Computed values

α-cadmium(II) sulfate was studied in r2SCAN+U, scaled to measurement, where its r²SCAN+U emission energy Eem of Mn²⁺ equals 2.22 eV.
Within r2SCAN+U, scaled to measurement, Ca2SiB2O7 in P-42_1m is found to have a r²SCAN+U emission energy Eem of Mn²⁺ of 2.06 eV.